DFT results

Q: What does r2SCAN meta-GGA give for thorium monosilicide (Pm3̄m)?
A: The crystallographic density Dx is 8.974 g cm⁻³, the mean nearest-neighbour (NN) spacing is 3.150 Å, the lattice parameter along the a axis is 3.638 Å and the closest interatomic contact involving thorium is 3.150 Å.
In experiments on ThSi (orthorhombic, Pnma), the density is 9.03 g/cm³ (theoretical density).